{"formula": "Y3CrO6", "sg": "R-3", "xc": "r2SCAN", "E_form [eV per atom]": -3.51}
{"formula": "Hg3BeS4", "sg": "I-42m", "xc": "r²SCAN+rVV10", "E_form [eV per atom]": -0.44}
{"formula": "Zr6PtBi2", "sg": "P-62m", "xc": "r2SCAN", "E_form [eV per atom]": -0.61}
{"formula": "Ca3AlSb3", "sg": "Pnma", "xc": "r²SCAN+rVV10", "E_form [eV per atom]": -1.02}